Computed values

In the lab, unstrained TaB (Cmcm) shows a band gap of 0 eV (a metal, no gap). When CrB-type tantalum monoboride (+1.5% [100]/[010] shear strain) is calculated with HSE03, the calculated band gap is 0.00 eV.
When Zn2Ge2P3Sb (C2) (-1.2% uniaxial strain along [010]) is calculated with DD-r²SCANH, the calculated band gap is 1.38 eV.
We ran DFT-HSE06 on ordered Mg0.5Zn0.5Se0.25Te0.75 (P-4m2, No. 115) (+0.75% [100]/[001] shear strain) and found that its calculated band gap is 2.52 eV.
As measured, unstrained NaF (NaCl structure, Fm-3m) has a band gap of 11.6 eV. We ran DFT-PBEsol on B1 sodium fluoride (-3% biaxial strain parallel to (111)) and found that its calculated band gap is 6.39 eV.